First-principles data

* Zn₂MoO₄(SeO₃) (P2₁, No. 4), structure from r2SCAN relaxation: r2SCANh computed minimum direct energy gap 5.05 eV